Task: estimate the rev-vdW-DF2 result for the band of the Si-H stretch of SiH3 bonded to Si (2 modes per cell) at the reacting site after the step Si2H6(g) → Si2H5* + H* (at two bonded surface atoms (bare Si and bare Si)) on otherwise H-passivated (110) surface of Si (1.3 nm² cell) (remark: the product may have lower forms).
Answer: mean bond length ⟨r⟩ of the stretching bonds 1.497 Å

Task: estimate the DFT-PBEsol result for the band of the antisymmetric C-H stretch of CH3 bonded to C (12 modes per cell) at the reacting site after the step O-H* + Mo(NtBu)2(NMe2)2 → O-Mo(NtBu)2(NMe2)* + HNMe2 on α-cristobalite SiO2(101) with 4.9 single silanols per nm² (1.6 nm² cell) (remark: the product may have lower forms).
Answer: mean bond length ⟨r⟩ of the stretching bonds 1.103 Å